According to MACE-MPA-0 (machine-learned potential), the (101) surface of MgGa2Te4 in I-42m (10.7 Å film) has a surface energy of 0.24 J/m2.

According to r²SCAN+SOC, the (11-20) surface of BaZn2Al in R-3m (4.4 Å film) (remark: doubtful: it includes the strain energy of another functional's geometry) has a surface energy of 0.71 J/m2.

At the BEEF-vdW level, the Sn$_{4}$Au(110) surface in I4$_{1}$/a (4.4 Å thick film) (remark: doubtful: it includes the strain energy of another functional's geometry) shows a surface energy of 0.40 J/m2.

According to GGA-PBEsol, the Ga$_{3}$In$_{2}$AsSb$_{4}$(010) surface in Imm2 (6.6 Å thick film) has a surface energy of 0.55 J/m2.